Computed values

| crystal | space group | case | functional | remark | result |
|---|---|---|---|---|---|
| gas-phase reaction CoF3 → CoF2 + F | - | - | a collision-limit estimate on ωB97M(2)//PBE0-D3(BJ) | not checked against measurements | log₁₀ of the upper-bound high-pressure-limit rate coefficient in s⁻¹ at 200 °C -15.3; log₁₀ of the upper-bound high-pressure-limit rate coefficient in s⁻¹ at 300 °C -9.8; log₁₀ of the upper-bound high-pressure-limit rate coefficient in s⁻¹ at 400 °C -6.0 |
| transition state of the gas-phase reaction Ru(C2H5)Cp(CO)2 + cyclo[OSiH2OSiH2] → Ru(OSiH2OSiH2CH2CH3)Cp(CO)2 | - | singlet path; second reactant: a molecular model of a siloxane ring of two Si; surface modeled: silica | ωB97X-D3(BJ) | - | bond-breaking Ru···C distance 3.04 Å; order of the breaking ruthenium-carbon bond from Mayer analysis 0.09; bond-breaking Si···O distance 1.80 Å; order of the breaking silicon-oxygen bond from Mayer analysis 0.76; r(Ru–O) for the bond being formed 2.72 Å; MBO of the forming Ru–O bond 0.14 |
| a-In–Ga–Zn–O with cation ratio In:Ga:Zn = 1:3:2 | - | In atom (bonded to 6 O; 2.68 Å from the defect) at interstitial H (charge +1; as a hydroxyl; nearest metals Zn at 2.5 Å, In at 2.7 Å, Zn at 2.8 Å, Ga at 3.0 Å and Zn at 3.0 Å) | r²SCAN | such values missed their lab check, which had only other elements; a learned potential made the glass | ¹¹⁵In quadrupole coupling C_Q (eQV_zz/h) 304 MHz; asymmetry parameter of the nuclear quadrupole interaction 0.32 |
| boron nitride | F-43m | Ca on B's site at the coherent twin boundary on (111), rotation twin, q = -1 | HSE06 on r2SCAN geometries | not checked against measurements | dopant segregation energy at the site closest to the fault plane, taken from the side of the polar fault with the lower dopant energy, negative values meaning segregation is favored -0.142 eV; dopant segregation energy at the most favorable site near the fault, taken from the side of the polar fault with the lower dopant energy, negative values meaning segregation is favored -0.784 eV |
| splitting of chemisorbed CH3CC into adsorbed CH2CC and a hydrogen adatom on Si-terminated NiSi2(111) | - | - | rev-vdW-DF2 | this method missed its lab check | activation energy from the adsorbed reactant 1.23 eV |
| BCl2 adsorbed on Mo(110) precovered with 23.2 B per nm² | - | 1.12 nm² cell | rev-vdW-DF2 | this method missed its lab check on clean surfaces; an adsorbed state may be short-lived | adsorption energy difference from the bare surface (positive if weaker) 0.55 eV |
| gas-phase reaction ZnMe(OSiMe3) → ZnMe + OSiMe3 | - | - | a collision-limit estimate on r2SCAN-D4//PBE0-D3(BJ) | not checked against measurements | log₁₀ of the upper-bound high-pressure-limit rate coefficient in s⁻¹ at 200 °C -29.6; log₁₀ of the upper-bound high-pressure-limit rate coefficient in s⁻¹ at 300 °C -21.3; log₁₀ of the upper-bound high-pressure-limit rate coefficient in s⁻¹ at 400 °C -15.5 |
| Hf_Ti in Ti(0001) (site depth 2.2 Å) | - | - | rev-vdW-DF2 | this method missed its lab check on pure metals; magnetic, but relaxed without spin; reference state: magnetic, but relaxed without spin | E_segr from a like site at 4.5 Å depth to this site (negative if exothermic) 0.08 eV |
| polar orthorhombic hafnium oxide | Pca21 | As-for-O substitution (AsO), site 4a, local environment Hf: 3, O: 1, mean bond length at the site 2.21 Å | HSE06 | - | r_min(As–O), charge state q = +5 1.77 Å; distance of the As atom from the lattice site, charge +5 1.30 Å; r_min(As–O), charge state q = +3 1.81 Å; distance of the As atom from the lattice site, charge +3 0.99 Å; r_min(As–O), charge state q = +1 1.98 Å; distance of the As atom from the lattice site, charge +1 0.18 Å |
| corundum (alumina) | - | N-for-O substitution paired with a C-for-Al substitution (NO–CAl), charge +1, spin 1/2, about C1 symmetry, nucleus: Al with 5 O at 1.84 to 1.97 Å and 1 N at 2.05 Å, 2.05 Å from the atom with the most spin | PBEsol on HSE06 geometries | this charge is never the stable one; the isotropic part lacks core polarization | a_iso(²⁷Al) -7.58 MHz; axial part b of the aluminum-27 hyperfine interaction (A∥ = A_iso + 2b) 1.39 MHz |
| RuAl (CsCl prototype), Σ5 (310)[001] symmetric tilt GB, Cu on Ru site | - | one impurity atom per 0.84 nm² | PBEsol | not checked against measurements | change in Griffith work of interfacial separation per solute atom (Rice-Wang, negative if embrittling), solute at the energetically preferred site on either fracture surface -0.71 eV |
| a-In–Ga–Zn–O with cation ratio In:Ga:Zn = 1:4:1 | - | O atom (bonded to 1 In and 3 Ga; 3.87 Å from the defect) at an O vacancy (charge +2; the missing O was bonded to 3 Ga; nearest metals Ga at 2.0 Å, Ga at 2.1 Å, Ga at 2.2 Å, Ga at 2.9 Å and Ga at 3.5 Å) | r²SCAN | not checked against measurements; a learned potential made the glass; includes a lasting rearrangement of the glass; without the cell's charged background, about 0.2 eV higher per unit of positive charge; with the core hole its sign may differ | ΔEB(O 1s, initial state) with respect to the pristine-film O average 0.39 eV; ΔEB(O 1s, initial state) with respect to the same site in the defect-free cell 0.28 eV |
| amorphous In-Ga-O with In:Ga = 2:1 | - | In atom (neighbours O at 2.08, 2.10, 2.16, 2.32 and 2.33 Å; nearest metal In at 3.21 Å; 2.06 Å from the defect) at an O vacancy (charge +1; the missing O was bonded to 3 In; nearest metals In at 1.9 Å, In at 2.1 Å, In at 2.3 Å, In at 3.4 Å and In at 3.4 Å) | HSE06 on r2SCAN geometries | a learned potential made the glass; this form is never the stable one in HSE06 | Ns↑ − Ns↓ in the atom's PAW sphere 0.025 electrons; p-projected spin density integrated over the atomic PAW sphere 0.021 electrons; nd↑ − nd↓ in the atom's PAW sphere 0.012 electrons |
| surface reaction Al(CH3)F2(a) → AlF2(a) + CH3(a) over Al-terminated TiAl(110) (γ phase) | - | - | harmonic transition-state theory on optB88-vdW//rev-vdW-DF2 | the same calculation in rev-vdW-DF2 missed its lab check on barriers; only an estimate, as no saddle converged | 200 °C forward rate constant, log10(k/s⁻¹) 4.2; 300 °C forward rate constant, log10(k/s⁻¹) 5.7; 400 °C forward rate constant, log10(k/s⁻¹) 6.8; lg(k_rev/s⁻¹) at 300 °C, site-normalised, unit coverages 10.1; base-10 logarithm of the reactive sticking coefficient at 300 °C 0.0 |
| pristine (010) facet of Pnma NiSi (smallest lattice constant b) | - | F atom (bonded to Si of the surface; one of 2 alike) of reacted F2 (split into 2 × F (on Si)), adsorption density 0.89 nm⁻² | r2SCAN ΔSCF on r2SCAN+rVV10 geometries | its lab check passed, but had no case like this; the thin slab distorts; the surface is metastable, as it has a lower form; other products may be lower | BE(F 1s) relative to the Fermi edge with single-line experimental calibration 684.99 eV |
| aqueous conversion of [Ta(O2)3(H2O)2]⁻ (distorted dodecahedral, singlet, ligand bound by 6 O) to [Ta(HO2)(O2)2(OH)(H2O)]⁻ (dodecahedral, singlet, ligand bound by 5 O and 1 OH, protonated at coordinated O) | - | balanced by liquid water; ligand, in any protonation state: peroxide | ωB97M-V/SMD//B3LYP-D4 with no outer waters | not checked against measurements | ΔG°(25 °C) 1.0 kJ/mol |
| β-Ga2O3(010), hydroxylated, terminal OH 5.8 nm⁻², bridging OH 5.8 nm⁻² | - | reaction O-H* + SnMe4 → O-SnMe3* + CH4 (first ligand exchange), lateral cell area of 1.37 nm² | ωB97M-V//r2SCAN+rVV10 | not checked against measurements | E_ads before reaction (negative = bound) -0.64 eV; E_rxn (separated products vs. separated reactants) -1.01 eV; reaction energy ΔE, separated reactants → separated products, at the most favorable site found -1.13 eV; energy of reaction from isolated reactants to adsorbed products, before any product desorbs -1.26 eV; desorption energy of the volatile product 0.24 eV |
| GaN(0001) with an overlayer of HfO2 | - | Hf atom (bonded to 4 O at 1.96 to 2.18 Å and 2 N at 2.29 to 2.53 Å; 1.0 Å into the amorphous HfO2 from the interface at the N face (000-1) of GaN) in a stack | PBEsol ΔSCF on HSE06 geometries | atoms' shifts narrowly missed their lab check; one small model of the interface; the frozen core made Hf's shifts 21% too large in test molecules | EB − ⟨EB⟩ for Hf 4f (average taken inside the amorphous HfO2) 0.13 eV; Hf 4f binding-energy shift in the initial-state approximation, referenced to the mean line inside the amorphous HfO2 layer 0.26 eV; Hf 4f binding-energy shift due to final-state effects (reference: average line inside the amorphous HfO2 film) -0.13 eV |
| the gas-phase dissociative electron attachment e⁻ + Ge(allyl)Cl3 → GeCl3⁻ + allyl | - | - | ωB97M-V//ωB97X-D3(BJ) | not checked against measurements | thermochemical threshold Eth(0 K) -1.21 eV |
| bare Cu(111) slab | - | C atom (in C8H8O2Ru; bonded to 2 H and 2 C; one of 2 alike) of reacted tricarbonyl(1,3-cyclohexadiene)ruthenium (split into C8H8O2Ru (on Cu) and CO (on Cu)), adsorption density 1.14 nm⁻² | r2SCAN on r2SCAN+rVV10 geometries | other products may be lower; the hole is probably overscreened in this small cell; a charge-transfer final state, so the main line may lie higher | Q_Bader of C (final state, incl. core-hole charge) -1.07 e; number of electrons gained by the adsorbate on core-hole formation from Bader analysis, which overestimates the charge transfer 0.77 |
| layer of SiH3 adsorbed on the silicon-terminated (021) face of C49-TiSi2 (indexed with a < c < b) | - | lateral cell area: 1.36 nm² | optB88-vdW//rev-vdW-DF2 | not checked against measurements; at best metastable in rev-vdW-DF2 | adsorbate formation energy averaged over the layer, 7.4 nm⁻², with chemical potentials set by SiH4(g) and H2(g) -0.43 eV |
| hydrogen-passivated Si(110) surface with one H per outermost Si atom | - | C atom (in C5H9O2; bonded to H and 2 C) of reacted acetylacetone (enol) (turned into C5H9O2 (with H from the slab, on Si)), adsorption density 0.80 nm⁻² | r2SCAN+rVV10 | other products may be lower | d(C–H) 1.08 Å; shortest C–C bond length 1.34 Å; longest C–C bond 1.50 Å; height relative to the topmost heavy atom of the surface before adsorption 3.2 Å |
| HF attack on a Ge(SiH3)2(OH)-SiH3 cluster representing SiGe with Ge–Si bond rupture in aqueous medium | - | 3 additional explicit water molecules, 1 M etchant, direct pathway without adduct formation | ωB97M-V/SMD//B3LYP-D4 | this method missed its lab check; ωB97M-V's barriers for Ge and SiGe are far above those from measured etch rates | gas-phase electronic component of the free-energy barrier at 25 °C 121.3 kJ/mol; contribution of implicit solvation to the free energy of activation at 25 °C -11.5 kJ/mol; ZPE correction to the activation free energy at 25 °C -4.8 kJ/mol; thermal enthalpy term in the activation free energy at 25 °C -0.4 kJ/mol; ΔG‡ − ΔH‡ at 25 °C (entropic term, −TΔS‡) 53.2 kJ/mol |
| wurtzite GaN containing 8.33 at.% lanthanum relative to total cations | - | (0001) monodomain film, in-plane biaxial strain 0%, a single quasi-random Ga44La4N48 configuration | r²SCAN | not checked against measurements | piezoelectric stress constant e33 0.86 C/m2; piezoelectric stress constant e31 -0.45 C/m2; piezoelectric stress constant e15 -0.35 C/m2; e31,f piezoelectric coefficient of a substrate-clamped film -0.71 C/m2 |
| freestanding (100)-oriented cubic fluorite CeO2 (Fm-3m) film 6 cation layers thick | - | after adsorption of 1 NH3 per 29 Å² on each of the two surfaces | one-shot HSE06 on r2SCAN+rVV10 orbitals and geometries | this method missed its lab check; sensitive to the arrangement of H; the k-mesh can miss a band edge | ionization energy (IE) from the bulk VBM to the mean vacuum level of the two faces 6.94 eV |
| amorphous In-Ga-Zn oxide (In:Ga:Zn = 1:1:2) | - | O atom (bonded to 1 In, 1 Ga and 1 Zn; 3.89 Å from the defect) at an O vacancy (charge +2; the missing O was bonded to 2 Ga and 1 Zn; nearest metals Ga at 2.1 Å, Zn at 2.4 Å, Zn at 3.1 Å, Ga at 3.2 Å and Zn at 3.5 Å) | HSE06 on r2SCAN geometries | such values missed their lab check; a learned potential made the glass | C_Q(¹⁷O) 4.03 MHz |
| a-In–Ga–Zn–O with cation ratio In:Ga:Zn = 4:1:1 | - | In atom (bonded to 6 O; 3.94 Å from the defect) at interstitial H (charge -1; as H on metal; nearest metals Zn at 1.7 Å, In at 2.1 Å, Ga at 2.2 Å, In at 3.2 Å and In at 3.7 Å) | r²SCAN | such values missed their lab check, which had only other elements; a learned potential made the glass; usually not the lowest form at this charge; includes a lasting rearrangement of the glass | ¹¹⁵In quadrupole coupling C_Q (eQV_zz/h) 91 MHz; asymmetry parameter of the nuclear quadrupole interaction 0.19 |
| gaseous InMe(O2CH) | - | name: (formato)(methyl)indium | ωB97M-V//ωB97X-D3(BJ) | - | energy change of the cation on relaxation from the neutral geometry -1.13 eV; E(anion//anion) − E(anion//neutral) -0.44 eV |
| gaseous CF3COMe | - | name: 1,1,1-trifluoroacetone | PBE0-D3(BJ)//ωB97X-D3(BJ) | - | IE_v 10.69 eV; adiabatic ionization energy (AIE) 10.28 eV |
| Ta on W's site beside O on Se's site in free-standing monolayer 2H-WSe2 | - | - | r2SCAN+rVV10 with spin–orbit coupling | a carrier spreads over the cell; such values missed their lab check | (0/−) charge transition level above the VBM 0.36 eV; (0/−) charge transition level below the CBM 1.05 eV; ε(0/-1) − E_vac -4.73 eV |
| a-In–Ga–Zn–O with cation ratio In:Ga:Zn = 3:1:2 | - | In atom (bonded to 5 O at 2.04 to 2.33 Å), pristine, quenched model 2 | LAK on r2SCAN geometries | such values missed their lab check, which had only other elements; a learned potential made the glass; the sign means little, as η is near 1 | ¹¹⁵In quadrupole coupling C_Q (eQV_zz/h) -110 MHz |
| amorphous SiO2 with 4.1 OH per nm² | - | reaction C5H9O2* + H2O → tBuCOOH + OH* at a full inhibitor layer of pivalic acid (bound by tBuCOOH + OH* → C5H9O2* + H2O; 2.8 per nm²), 1.45 nm² cell, gas at 10 Pa | transition-state theory on rev-vdW-DF2//r2SCAN+rVV10 | r2SCAN+rVV10 missed its lab check on layers' densities and losses; a higher saddle may lie on the way; one patch of a glass that a learned potential made; the slab has a lower form | Arrhenius activation energy for reaction from the adsorbed state (250 °C) 0.64 eV; log10 of the forward rate constant from the adsorbed state (s⁻¹) at 250 °C 4.3; base-10 logarithm of the reverse rate coefficient in s⁻¹ at 250 °C 5.4; log10 of the reactive sticking coefficient at 250 °C -6.9 |